With r²SCAN+SOC, we obtain for electrons in RbSH (P21/m) a highest power factor over relaxation time (300 K) of 5.5 ×10¹⁰ W/(m K² s), a highest power factor over relaxation time (600 K) of 21 ×10¹⁰ W/(m K² s) and a highest power factor over relaxation time (900 K) of 42 ×10¹⁰ W/(m K² s).

With r2SCAN meta-GGA, we obtain for Ca$_{3}$Zn$_{2}$P$_{4}$ (C2/m, No. 12) (remark: may be too low, without LO-TO splitting) a highest phonon frequency of 429 cm-1.